Within r²SCAN, Br at the Σ9 (114)[1-10] symmetric tilt grain boundary in bcc Mo (substituting for Mo 1.3 Å from the boundary plane, one solute atom per 0.84 nm²) (remark: this method missed its lab check) is found to have a dopant or impurity segregation energy, bulk Mo substitutional site as zero (negative if trapped) of -1.49 eV.